| Compound | System | Functional | Remark | Result |
|---|---|---|---|---|
| amorphous HfO2 with a surface F density of 6.7 nm⁻² | tetrakis(ethylmethylamido)hafnium adsorbed, in-plane cell area 1.19 nm² | r2SCAN+rVV10 | crowded by its periodic images; one patch of a glass that a learned potential made; the slab has a lower form | adsorption-induced change in cell dipole moment, positive with the positive end outward 0.84 e Å; ZPE correction to E_ads 0.19 eV; harmonic ΔS of adsorption at 250 °C and 1 bar -298 J/(mol K) |
| bare Co(0001) | dichlorobis(cyclopentadienyl)hafnium adsorbed, 0.84 nm² cell | r2SCAN+rVV10 | crowded by its periodic images; the adsorbed molecule has a nearly broken bond | adsorption-induced change in cell dipole moment, positive with the positive end outward 0.72 e Å; work function change upon adsorption -1.56 eV; ZPE correction to E_ads -0.13 eV; harmonic ΔS of adsorption at 250 °C and 1 bar -196 J/(mol K) |